First-principles data

According to r2SCAN meta-GGA, Co₉ZrSc₂ (space group R3̄m, rhombohedral) has a mass density of 7.44 g/cm³.
At the r2SCAN meta-GGA level, ZnCoON (space group P4/nmm) shows a per-atom electron population of the occupied Zn(3d) states of 10, an occupied Zn 3d band center relative to the valence band maximum of -6.53 eV, a per-atom electron population of the occupied Co(3d) states of 7.0, an occupied Co 3d band center relative to the valence band maximum of -3.27 eV, a per-atom electron population of the occupied O(2p) states of 5.1 and an occupied O 2p band center relative to the valence band maximum of -4.19 eV.